Simulation summary

r2SCAN+rVV10//rev-vdW-DF2 gives the dissociation step *CH₃C(CH)NC(CH₃)(O)NC(CH₂)CH₂ → *CH₃C(CH)NC(CH₃)O + *CH₂C(CH₂)N on the (111) facet of Cu (remark: not checked against measurements) a ΔE_rxn (species adsorbed separately) of -0.37 eV.
optB88-vdW//rev-vdW-DF2 predicts that the reaction PF2O* → PF2* + O* on Ru(0001) (remark: not checked against measurements) has a ΔE_rxn (species adsorbed separately) of -0.27 eV.
ωB97M-V//r2SCAN+rVV10 gives the reaction [C8H17S]* + Mo(CO)6 → [C8H17S]Mo(CO)5* + CO at a full inhibitor layer of 1-octanethiol (bound by OctSH + OH* → C8H17S* + H2O; 4.5 per nm²), less one molecule per cell, on amorphous Al₂O₃ with 7.2 OH per 100 Å² of surface (1.11 nm² cell) (remark: not checked against measurements; one patch of a glass that a learned potential made; the slab has a lower form) a final-state energy with products adsorbed, relative to reactants at infinite separation of 0.53 eV and a reaction energy between isolated reactants and isolated products of 0.69 eV.
HSE06-D3(BJ)//r2SCAN+rVV10 predicts that the reaction RuO4 → RuO4* (in which the surface's Si-N bond parts) at a full inhibitor layer of HCOOH (bound by HCOOH + NH2* → CHO2* + NH3; 4.3 per nm²), less one molecule per cell, on amorphous Si₃N₄ surface with 4.3 NH₂ nm⁻² and 4.3 NH nm⁻² (1.16 nm² cell) (remark: not checked against measurements; its edge-sharing tetrahedra may be unusually reactive; one patch of a glass that a learned potential made; other bonds change too; the slab has a lower form) has a final-state energy with products adsorbed, relative to reactants at infinite separation of -0.43 eV.
rev-vdW-DF2//r2SCAN+rVV10 predicts that the reaction O-H* + HfCl4 → O-HfCl3* + HCl at a full inhibitor layer of butylphosphonic acid (bound by BuPO3H2 + OH* → PC4H10O3* + H2O; 5.6 per nm²), less one molecule per cell, on OH-covered Cu₂O(100) (5.6 bridging OH per nm²), a model for native Cu oxide (1.43 nm² cell) (remark: not checked against measurements; the reference layer relaxed to a lower form) has a reaction energy between isolated reactants and isolated products of 0.39 eV.
rev-vdW-DF2//r2SCAN+rVV10 predicts that the etch step *MoCl4 + *Cl → MoCl5(g) (the Mo is an adatom, and takes Cl from the terrace) on Mo(110) whose terrace holds 5.4 Cl atoms per nm² (1.12 nm² cell) (remark: not checked against measurements) has a ΔE_rxn (to adsorbed products) of 0.28 eV and an E_rxn to the adsorbed product (lowest-energy configuration found) of -0.14 eV.
RPBE//rev-vdW-DF2 predicts that the reaction cyclo[CH(SiI)CHCHCHCH]* → (Cp)* + SiI* on Si-terminated CoSi2(111) (remark: not checked against measurements) has a ΔE_rxn (species adsorbed separately) of -0.29 eV.
RPBE//rev-vdW-DF2 gives the elementary step CH₂C(O)CHCCH* → CH₂CCHCCH* + O* at the Al/Ir-terminated (110) surface of IrAl (remark: not checked against measurements) a ΔE_rxn (species adsorbed separately) of 0.44 eV.
ωB97M-V//r2SCAN+rVV10 predicts that the reaction Mo(cht)(CO)3 → Mo(cht)(CO)2* + CO (Mo(cht)(CO)3 = tricarbonyl(cycloheptatriene)molybdenum) at a full inhibitor layer of (dimethylamino)trimethylsilane (bound by SiMe3(NMe2) + H* → SiC3H9* + C2H7N; 2.8 per nm²), less one molecule per cell, on amorphous SiO₂ with 4.1 OH per 100 Å² of surface (1.45 nm² cell) (remark: not checked against measurements; one patch of a glass that a learned potential made; the slab has a lower form) has a final-state energy with products adsorbed, relative to reactants at infinite separation of 0.39 eV and a reaction energy between isolated reactants and isolated products of 0.52 eV.
rev-vdW-DF2//r2SCAN+rVV10 gives the etch step *HfCl + HCl(g) → *HfCl-Cl + H (on 1 O) (HCl splitting its H-Cl bond; once the site has reacted with 1 HCl) on pristine monoclinic HfO₂(1̄11) (1.31 nm² cell) (remark: not checked against measurements; other bonds change too; the product isn't quite the equation's) a ΔE_rxn (separated reactants → product) of -0.81 eV.
optB88-vdW//rev-vdW-DF2 gives the dissociation step *CCHCHCCCH₂CH₂CO → *CH₂CH₂CCCHCHC + *CO on the (211) facet of Ir (remark: not checked against measurements) a ΔE_rxn (species adsorbed separately) of -0.53 eV.
RPBE//rev-vdW-DF2 predicts that the reaction Co(NO)* → Co* + NO* on Co/Si-terminated CoSi(100) (remark: this method puts whole depositions too far uphill) has a ΔE_rxn (species adsorbed separately) of 0.36 eV.
r2SCAN+rVV10 predicts that the reaction O-H* + Hf(NMe2)4 → O-Hf(NMe2)3* + HNMe2 (Hf(NMe2)4 = tetrakis(dimethylamido)hafnium) at a full inhibitor layer of trimethoxy(propyl)silane (bound by Si(nPr)(OMe)3 + H* → SiC5H13O2* + CH4O; 1.8 per nm²), less one molecule per cell, on TiN(111) with a full monolayer of O at the next-layer N lattice sites and 1/3 ML H bonded to O (1.62 nm² cell) (remark: not checked against measurements; other bonds change too) has a reaction energy between isolated reactants and isolated products of -3.52 eV.
r2SCAN+rVV10//rev-vdW-DF2 gives the reaction Ti(CH3CH(CH2)CH3)CpCl2* → Ti(CH3C(CH2)CH3)CpCl2* + H* on Al-terminated Al3Ti(110) (remark: this method puts whole depositions too far uphill) a ΔE_rxn (species adsorbed separately) of 0.49 eV.
r2SCAN+rVV10 gives the reaction MoCl5 → MoCl4* + Cl* at a full inhibitor layer of butanethiol (bound by BuSH + OH* → C4H9S* + H2O; 3.1 per nm²) on amorphous Ta₂O₅ with 4.7 OH per 100 Å² of surface (1.27 nm² cell) (remark: not checked against measurements; one patch of a glass that a learned potential made; other bonds change too; the slab has a lower form) a final-state energy with products adsorbed, relative to reactants at infinite separation of -0.95 eV.
HSE06-D3(BJ)//r2SCAN+rVV10 gives the etch step (*Si)2(*SiCl)Si• + F2(g) → (*Si)2(*SiCl)SiF + F(g) (the dangling bond taking F from F2) on silicon (100)-(2×1) with a single chlorine on each dimer atom (1.18 nm² cell) (remark: not checked against measurements; other bonds change too) a ΔE (separated reactants → separated products) of -4.09 eV.
RPBE//rev-vdW-DF2 gives the H₂O(a) + O(a) → 2 OH(a) step at the rhodium (211) surface (remark: not checked against measurements) a ΔE_rxn (species adsorbed separately) of -0.54 eV.
rev-vdW-DF2//r2SCAN+rVV10 gives the reaction MoOCl4 → MoOCl3* + Cl* (dissociative adsorption) on bare W(110) (1.13 nm² cell) (remark: not checked against measurements; a structure isn't fully relaxed) a reaction energy at the most stable site found, from separated reactants to product of -6.62 eV.
r2SCAN+rVV10//rev-vdW-DF2 predicts that H atom transfer from adsorbed SiH₂Cl to the Si-terminated (112) surface of tetragonal WSi₂, leaving SiHCl* (remark: not checked against measurements) has a ΔE_rxn (species adsorbed separately) of -0.52 eV.
rev-vdW-DF2//r2SCAN+rVV10 predicts that the etch step *Ga + *OH + HF(g) + H2O(g) → *Ga-F + H2O(g) + H2O(g) (HF turning OH into H2O, with H2O as the proton's relay) on GaN(0001) with three OH and one H₂O per four top-layer Ga atoms, one on each (1.05 nm² cell) (remark: not checked against measurements; the polar slab has an unscreened field; the surface is metastable, as it has a lower form) has a ΔE (separated reactants → separated products) of -0.22 eV, an energy of the separated products relative to the separated reactants, at the most favourable site found of -0.33 eV, a reaction energy from the separated reactants to the adsorbed products, before desorption of -0.78 eV and an energy to desorb both gaseous products of 0.56 eV.
RPBE//r2SCAN+rVV10 gives the reaction H* + H* → H2(g) (recombinative desorption) at neighbouring atoms of two dimers in one row (Ge-H and Ge-H) on otherwise clean Si(001)-2×1, with its top three layers of Ge (2.36 nm² cell) (remark: not checked against measurements; a state with two lone dangling bonds may have a lower, spin-polarized form) a net reaction energy to the desorbed, separated products of 0.41 eV and a reaction energy with products still adsorbed of 0.68 eV.